At the ωB97M-V//ωB97X-D3(BJ) level, the gas-phase dissociation Mo(NtBu)2Me → Mo(NtBu)2 + CH3 (remark: not checked against measurements; a ground state's spin is unsure) shows a bond dissociation energy at 0 K of 2.96 eV.
According to r2SCAN-D4//ωB97X-D3(BJ), the gas-phase dissociation SbH2Me → SbH2 + CH3 (remark: not checked against measurements) has a bond dissociation energy at 0 K of 2.18 eV.
According to PBE0-D3(BJ)//ωB97X-D3(BJ), the gas-phase dissociation Rh(iPr-amd)(CO) → Rh(iPr-amd) + CO (iPr-amd: N,N'-diisopropylacetamidinato) (remark: not checked against measurements; a ground state's spin is unsure) has a bond dissociation energy at 0 K of 2.52 eV.
At the B2GP-PLYP-D3(BJ)//ωB97X-D3(BJ) level, cleavage of the SiF2–Br bond in gas-phase SiF2Br (remark: not checked against measurements) shows a bond dissociation energy at 0 K of 1.94 eV.
According to ωB97M-V//ωB97X-D3(BJ), cleavage of the Se(NH2)–H bond in gas-phase SeH(NH2) (remark: not checked against measurements) has a bond dissociation energy at 0 K of 2.77 eV.
According to ωB97M-V//ωB97X-D3(BJ), the gas-phase dissociation Rh(hfac)(CO) → Rh(hfac) + CO (hfac: hexafluoroacetylacetonato) (remark: not checked against measurements; far from the other functionals; a ground state's spin is unsure) has a bond dissociation energy at 0 K of 1.88 eV.
According to r2SCAN-D4//ωB97X-D3(BJ), cleavage of the AsO–O bond in gas-phase AsO2 (remark: not checked against measurements) has a bond dissociation energy at 0 K of 3.92 eV.
At the ωB97M-V//ωB97X-D3(BJ) level, the gas-phase dissociation AlMeI2 → AlI2 + CH3 (remark: not checked against measurements) shows a bond dissociation energy at 0 K of 3.49 eV.
According to ωB97M-V//ωB97X-D3(BJ), C2F3Br(g) dissociating to CFBr(g) and CF2(g) (parent molecule: bromotrifluoroethylene) (remark: not checked against measurements) has a bond dissociation energy at 0 K of 3.50 eV.
According to ωB97M-V//ωB97X-D3(BJ), the gas-phase dissociation GeOF → GeF + O (remark: not checked against measurements) has a bond dissociation energy at 0 K of 3.94 eV.
According to B2GP-PLYP-D3(BJ)//ωB97X-D3(BJ), the gas-phase dissociation IrCl(CO)2 → IrCl(CO) + CO (remark: not checked against measurements; includes a large, rough spin-orbit shift) has a bond dissociation energy at 0 K of 2.82 eV.
According to r2SCAN-D4//ωB97X-D3(BJ), cleavage of the SnF–F bond in gas-phase SnF2 (remark: not checked against measurements) has a bond dissociation energy at 0 K of 5.26 eV.
At the CCSD(T)//ωB97X-D3(BJ) level, cleavage of the SiHClI–H bond in gas-phase SiH2ClI (remark: not checked against measurements) shows a bond dissociation energy at 0 K of 3.80 eV.
At the PBE0-D3(BJ)//ωB97X-D3(BJ) level, CHF2CN(g) dissociating to CHF2(g) and CN(g) (parent molecule: difluoroacetonitrile) (remark: not checked against measurements) shows a bond dissociation energy at 0 K of 4.86 eV.
According to ωB97M-V//ωB97X-D3(BJ), gas-phase SiN homolysis to Si and N (parent molecule: silicon mononitride) (remark: not checked against measurements) has a bond dissociation energy at 0 K of 4.58 eV.
According to PBE0-D3(BJ)//ωB97X-D3(BJ), cleavage of the TiHF–H bond in gas-phase TiH2F (remark: not checked against measurements) has a bond dissociation energy at 0 K of 2.55 eV.